Computed values

r²SCAN gives orthorhombic GaTaC in Pma2, no. 28 a theoretical density of 10.59 g/cm³, an E_hull (compound itself excluded from the hull) of 46 meV/atom, a cohesion energy of 6.55 eV atom⁻¹ and a density of states at the Fermi level of 0.28 per eV per atom.
r²SCAN gives orthorhombic WNbSrO₆ in P2₁2₁2₁, no. 19 (remark: the magnetic order is undecided) a net magnetization of 0.00 μB/atom.